{"compound": "GaSnBi", "space_group": "I4mm", "method": "Meep, on r2SCAN+rVV10", "wire-grid polarizer extinction ratio at 193 nm [dB]": 3.4, "transmission of the wire grid at 193 nm [%]": 28}
{"compound": "Ta2Cr2O11", "space_group": "#11", "system": "gap: G0W0, wavelength: 193, period: 100, width: 30, height: 150", "method": "Meep, on r2SCAN+U with the gap of G₀W₀@r2SCAN", "wire-grid polarizer extinction ratio at 193 nm [dB]": 37.4, "transmission of the wire grid at 193 nm [%]": 26}
{"compound": "Gd3CuO6", "space_group": "P-1", "method": "Meep, on r2SCAN+U with the gap of HSE06", "wire-grid polarizer extinction ratio at 193 nm [dB]": 14.2, "transmission of the wire grid at 193 nm [%]": 46}
{"compound": "Y3CBi", "space_group": "#221", "system": "gap: HSE06, wavelength: 193, period: 100, width: 30, height: 150", "method": "an index that was given by hand", "remark": "with an index that was given by hand", "wire-grid polarizer extinction ratio at 193 nm [dB]": 9.2, "transmission of the wire grid at 193 nm [%]": 24, "Re(ñ) of the film at 193 nm": 0.96, "extinction coefficient κ of the film at a wavelength of 193 nm": 1.71}
{"compound": "Y2InGe2", "space_group": "P4/mbm", "method": "Meep, on r2SCAN", "wire-grid polarizer extinction ratio at 193 nm [dB]": 14.9, "transmission of the wire grid at 193 nm [%]": 29}
{"compound": "Mn3Na2O7", "space_group": "#2", "method": "Meep, on r2SCAN+U with the gap of HSE06", "wire-grid polarizer extinction ratio at 193 nm [dB]": 26.7, "transmission of the wire grid at 193 nm [%]": 28}
{"compound": "Ti3CN2", "space_group": "#164", "method": "Meep, on r2SCAN", "wire-grid polarizer extinction ratio at 193 nm [dB]": 26.5, "transmission of the wire grid at 193 nm [%]": 29}
{"compound": "Cr2Ag5F12", "space_group": "#12", "method": "Meep, on r2SCAN with the gap of HSE06", "wire-grid polarizer extinction ratio at 193 nm [dB]": 4.3, "transmission of the wire grid at 193 nm [%]": 66}
{"compound": "Sc3Se3S", "space_group": "#214", "method": "Meep, on r2SCAN+rVV10", "wire-grid polarizer extinction ratio at 193 nm [dB]": 24.3, "transmission of the wire grid at 193 nm [%]": 28}
{"compound": "VCa6O8", "space_group": "#225", "method": "Meep, on r2SCAN with the gap of HSE06", "wire-grid polarizer extinction ratio at 193 nm [dB]": 9.1, "transmission of the wire grid at 193 nm [%]": 57}
{"compound": "Ga2VO4", "space_group": "Imma", "method": "Meep, on r2SCAN+U", "wire-grid polarizer extinction ratio at 193 nm [dB]": 11.6, "transmission of the wire grid at 193 nm [%]": 51}
{"compound": "GaLa3Se6", "space_group": "#36", "system": "gap: HSE06, wavelength: 193, period: 100, width: 30, height: 150", "method": "an index that was given by hand", "remark": "with an index that was given by hand", "wire-grid polarizer extinction ratio at 193 nm [dB]": 30.0, "transmission of the wire grid at 193 nm [%]": 27, "Re(ñ) of the film at 193 nm": 2.13, "extinction coefficient κ of the film at a wavelength of 193 nm": 1.60}
{"compound": "La4PdCu3", "space_group": "Pmm2", "method": "Meep, on r2SCAN", "wire-grid polarizer extinction ratio at 193 nm [dB]": 9.9, "transmission of the wire grid at 193 nm [%]": 23}
{"compound": "TlDy6Si2", "space_group": "#71", "method": "Meep, on r2SCAN", "wire-grid polarizer extinction ratio at 193 nm [dB]": 15.9, "transmission of the wire grid at 193 nm [%]": 28}
{"compound": "cubic Laves phase terbium dialuminide", "method": "Meep, on r2SCAN", "wire-grid polarizer extinction ratio at 193 nm [dB]": 10.8, "transmission of the wire grid at 193 nm [%]": 30}
{"compound": "Mg2Ag2F7", "space_group": "#227", "method": "Meep, on r2SCAN", "wire-grid polarizer extinction ratio at 193 nm [dB]": 2.7, "transmission of the wire grid at 193 nm [%]": 71}